First-principles data

Formula & System & Theory & Remark & Distance from O to the nearest host atom [Å] & Coordination number of O \\
\hline
one oxygen atom introduced into the amorphous Ta75Si25 structure & mean over cells, at the highest saddle of the easiest endless path & r²SCAN & a learned potential made the glass & 1.99 & 3.7 \\
one oxygen atom introduced into the amorphous Ti42Si8N50 structure & strongest binding site per cell, averaged across cells & r²SCAN & a learned potential made the glass & 1.75 & 3 \\